Computed values

compound; space group; system; theory; mean initial-state EB(P 2p3/2) [eV]; span of 2p3/2 core-level energies over all phosphorus sites without final-state effects [eV]
boron subphosphide; R-3m; element: P; r2SCAN, initial state alone; 127.43; 0.00